single Ru adatom on the Ta(110) surface whose outermost layer is one-quarter Mn; PBEsol (remark: the clean slab's structure differs between functionals; the added element's arrangement is assumed); distance to the nearest Mn atom (at its lowest site) 2.29 Å; height above the clean surface's outermost atom (at its lowest site) 1.14 Å; Bader charge (at its lowest site) -0.93 e; magnitude of its Hirshfeld spin moment (at its lowest site) 0.02 μB